tetragonal Fe<sub>2</sub>AlGe (space group P4/mmm) was studied in r2SCAN, where its highest mode slope equals 5.6 cm-1/GPa, its highest mode Gruneisen parameter equals 1.75, its least Gruneisen parameter of modes from 50 cm-1 equals 1.1 and its bulk modulus equals 109 GPa.
trigonal YCrTeO<sub>6</sub> (space group P-31c) was studied in r²SCAN+U, where its highest mode slope equals 4.7 cm-1/GPa, its highest mode Gruneisen parameter equals 1.00, its least Gruneisen parameter of modes from 50 cm-1 equals -0.62 and its bulk modulus equals 157 GPa.
Within r²SCAN+rVV10, monoclinic Ga<sub>2</sub>Te<sub>5</sub> (space group C2/m) is found to have a highest mode slope of 2.3 cm-1/GPa, a highest mode Gruneisen parameter of 0.17, a least Gruneisen parameter of modes from 50 cm-1 of -0.2 and a bulk modulus of 19 GPa.
rhombohedral ordered Sn<sub>0.75</sub>Ge<sub>0.25</sub>Te (space group R3m) was studied in r²SCAN+rVV10, where its highest mode slope equals -6.1 cm-1/GPa, its highest mode Gruneisen parameter equals -1.60, its least Gruneisen parameter of modes from 50 cm-1 equals -1.6 and its bulk modulus equals 36 GPa.
Within r2SCAN, trigonal W<sub>2</sub>C (space group P-31m) is found to have a highest mode slope of 3.4 cm-1/GPa, a highest mode Gruneisen parameter of 1.65, a least Gruneisen parameter of modes from 50 cm-1 of 1.1 and a bulk modulus of 353 GPa.
Within r2SCAN, YSAG (Y<sub>3</sub>Sc<sub>2</sub>Al<sub>3</sub>O<sub>12</sub>) is found to have a highest mode slope of 4.9 cm-1/GPa, a highest mode Gruneisen parameter of 1.02, a least Gruneisen parameter of modes from 50 cm-1 of 0.25 and a bulk modulus of 171 GPa.
Within r²SCAN+rVV10, monoclinic AgCdInS<sub>3</sub> (space group Cm) is found to have a highest mode slope of 6.2 cm-1/GPa, a highest mode Gruneisen parameter of 1.13, a least Gruneisen parameter of modes from 50 cm-1 of -1.9 and a bulk modulus of 62 GPa.
Ca4Ru6O19 (space group I23) was studied in r2SCAN, where its highest mode slope equals 5.0 cm-1/GPa, its highest mode Gruneisen parameter equals 0.73, its least Gruneisen parameter of modes from 50 cm-1 equals -4.4 and its bulk modulus equals 105 GPa.
Within r2SCAN, orthorhombic Bi<sub>2</sub>GeO<sub>5</sub> (space group Cmc2<sub>1</sub>) is found to have a highest mode slope of -0.8 cm-1/GPa, a highest mode Gruneisen parameter of -0.07, a least Gruneisen parameter of modes from 50 cm-1 of -0.8 and a bulk modulus of 66 GPa.
Within r2SCAN, orthorhombic LaGe<sub>5</sub> (space group Immm) is found to have a highest mode slope of 3.2 cm-1/GPa, a highest mode Gruneisen parameter of 1.05, a least Gruneisen parameter of modes from 50 cm-1 of 0.6 and a bulk modulus of 74 GPa.
chalcopyrite AgGaSe<sub>2</sub> (space group I-42d) was studied in r2SCAN, where its highest mode slope equals 6.6 cm-1/GPa, its highest mode Gruneisen parameter equals 1.58, its least Gruneisen parameter of modes from 50 cm-1 equals 0.1 and its bulk modulus equals 58 GPa. Measurements on AgGaSe2 (I-42d) find a bulk modulus of 54.8 GPa (chalcopyrite).
Mg3Ni2Ga (space group Fd-3m) was studied in r2SCAN, where its highest mode slope equals 5.3 cm-1/GPa, its highest mode Gruneisen parameter equals 1.52, its least Gruneisen parameter of modes from 50 cm-1 equals 0.9 and its bulk modulus equals 87 GPa.
cubic Zr<sub>4</sub>Ni<sub>2</sub>N (space group Fd-3m) was studied in r2SCAN, where its highest mode slope equals 4.9 cm-1/GPa, its highest mode Gruneisen parameter equals 1.44, its least Gruneisen parameter of modes from 50 cm-1 equals -5.3 and its bulk modulus equals 155 GPa.
orthorhombic YNiSi<sub>3</sub> (space group Cmmm) was studied in r2SCAN (remark: In frozen waves, with the same functional and other k-points, the mode nearest to the one at 66 cm⁻¹ lies at 78, so that frequency is doubtful), where its highest mode slope equals 4.6 cm-1/GPa, its highest mode Gruneisen parameter equals 1.21, its least Gruneisen parameter of modes from 50 cm-1 equals 0.9 and its bulk modulus equals 126 GPa.
Within r2SCAN, cubic TiRuRhGa (space group F-43m) is found to have a highest mode slope of 2.2 cm-1/GPa, a highest mode Gruneisen parameter of 2.10, a least Gruneisen parameter of modes from 50 cm-1 of 1.92 and a bulk modulus of 229 GPa.
orthorhombic BaLa<sub>2</sub>TiN<sub>4</sub> (space group Cmcm) was studied in r2SCAN, where its highest mode slope equals 5.8 cm-1/GPa, its highest mode Gruneisen parameter equals 0.80, its least Gruneisen parameter of modes from 50 cm-1 equals -0.62 and its bulk modulus equals 105 GPa.
Within r²SCAN+rVV10, tetragonal Ba<sub>2</sub>ZrSe<sub>2</sub>S<sub>2</sub> (space group I4/mmm) is found to have a highest mode slope of 13.1 cm-1/GPa, a highest mode Gruneisen parameter of 2.17, a least Gruneisen parameter of modes from 50 cm-1 of 0.5 and a bulk modulus of 58 GPa.
cubic Pt<sub>3</sub>In<sub>7</sub> (space group Im-3m) was studied in r2SCAN, where its highest mode slope equals 4.2 cm-1/GPa, its highest mode Gruneisen parameter equals 2.33, its least Gruneisen parameter of modes from 50 cm-1 equals -0.3 and its bulk modulus equals 103 GPa.
Within r2SCAN, Be2Ge2AsP3 (space group C2) is found to have a highest mode slope of 11.1 cm-1/GPa, a highest mode Gruneisen parameter of 1.64, a least Gruneisen parameter of modes from 50 cm-1 of -0.5 and a bulk modulus of 87 GPa.
Within r²SCAN+rVV10, Ga4SnSb2Se (space group I-42m) is found to have a highest mode slope of 4.4 cm-1/GPa, a highest mode Gruneisen parameter of 1.00, a least Gruneisen parameter of modes from 50 cm-1 of -1.6 and a bulk modulus of 53 GPa.
Within r2SCAN, NaBH4 (space group P42/nmc) is found to have a highest mode slope of 21.0 cm-1/GPa, a highest mode Gruneisen parameter of 0.19, a least Gruneisen parameter of modes from 50 cm-1 of 0.15 and a bulk modulus of 22 GPa. When it is measured, the bulk modulus is 22.2 GPa (tetragonal).
cubic Sr<sub>3</sub>Ir<sub>4</sub>Sn<sub>4</sub> (space group I-43m) was studied in r2SCAN, where its highest mode slope equals 5.7 cm-1/GPa, its highest mode Gruneisen parameter equals 2.50, its least Gruneisen parameter of modes from 50 cm-1 equals -0.4 and its bulk modulus equals 103 GPa.
rhombohedral Ag<sub>3</sub>BO<sub>3</sub> (space group R-3c) was studied in r2SCAN, where its highest mode slope equals 5.3 cm-1/GPa, its highest mode Gruneisen parameter equals 0.23 and its bulk modulus equals 55 GPa.
MgAlO(PO4) (space group P21/c) was studied in r2SCAN, where its highest mode slope equals 2.8 cm-1/GPa, its highest mode Gruneisen parameter equals 0.22, its least Gruneisen parameter of modes from 50 cm-1 equals -3.9 and its bulk modulus equals 90 GPa.
tetragonal CuAl<sub>2</sub>AsSe<sub>2</sub> (space group I-4m2) was studied in r2SCAN, where its highest mode slope equals 5.1 cm-1/GPa, its highest mode Gruneisen parameter equals 0.91, its least Gruneisen parameter of modes from 50 cm-1 equals -0.9 and its bulk modulus equals 73 GPa.
tetragonal B<sub>2</sub>CS (space group I-42d) was studied in r2SCAN, where its highest mode slope equals 5.2 cm-1/GPa, its highest mode Gruneisen parameter equals 1.14, its least Gruneisen parameter of modes from 50 cm-1 equals 0.55 and its bulk modulus equals 220 GPa.
hexagonal Ba<sub>5</sub>Bi<sub>3</sub> (space group P6<sub>3</sub>/mcm) was studied in r²SCAN+rVV10, where its highest mode slope equals 5.9 cm-1/GPa, its highest mode Gruneisen parameter equals 1.30, its least Gruneisen parameter of modes from 50 cm-1 equals 0.5 and its bulk modulus equals 25 GPa.
Within r2SCAN, tetragonal PrIr2Ge2 (space group P4/nmm) is found to have a highest mode slope of 3.4 cm-1/GPa, a highest mode Gruneisen parameter of 2.04, a least Gruneisen parameter of modes from 50 cm-1 of 0.2 and a bulk modulus of 167 GPa.
Within r2SCAN, orthorhombic CaMg<sub>2</sub>Rh (space group Pnma) is found to have a highest mode slope of 7.9 cm-1/GPa, a highest mode Gruneisen parameter of 1.49, a least Gruneisen parameter of modes from 50 cm-1 of 0.2 and a bulk modulus of 56 GPa.
Within r²SCAN+rVV10, monoclinic Sb<sub>3</sub>O<sub>2</sub>F<sub>5</sub> (space group P2/c) is found to have a highest mode slope of 5.6 cm-1/GPa, a highest mode Gruneisen parameter of 0.18, a least Gruneisen parameter of modes from 50 cm-1 of -0.63 and a bulk modulus of 23 GPa.
CaCu2Ge2 (space group I4/mmm) was studied in r2SCAN, where its highest mode slope equals 5.4 cm-1/GPa, its highest mode Gruneisen parameter equals 2.05, its least Gruneisen parameter of modes from 50 cm-1 equals 1.74 and its bulk modulus equals 88 GPa.
rhombohedral ordered CdTe<sub>0.25</sub>S<sub>0.75</sub> (space group R3m) was studied in r²SCAN+rVV10, where its highest mode slope equals 6.4 cm-1/GPa, its highest mode Gruneisen parameter equals 1.22, its least Gruneisen parameter of modes from 50 cm-1 equals 0.7 and its bulk modulus equals 56 GPa.